Task: estimate the HSE06 on r²SCAN geometries result for a Ga atom (bonded to 5 O; 3.65 Å from the defect) at interstitial H (charge +1; as a hydroxyl; nearest metals In at 2.6 Å, In at 2.8 Å, In at 2.8 Å, Ga at 3.3 Å and In at 3.6 Å) in a-In-Ga-O (cation ratio In:Ga = 2:1) (remark: such values missed their lab check; a learned potential made the glass).
Answer: quadrupole coupling C_Q of ⁷¹Ga -17.3 MHz

Task: estimate the HSE06 on r²SCAN geometries result for a Ga atom (bonded to 5 O; 2.92 Å from the defect) at interstitial H (charge -1; as H on metal; nearest metals In at 1.8 Å, Ga at 2.9 Å, Ga at 3.0 Å, Ga at 3.2 Å and Ga at 3.3 Å) in amorphous In-Ga oxide (In:Ga = 1:1) (remark: such values missed their lab check; a learned potential made the glass; usually not the lowest form at this charge).
Answer: quadrupole coupling C_Q of ⁷¹Ga 17.8 MHz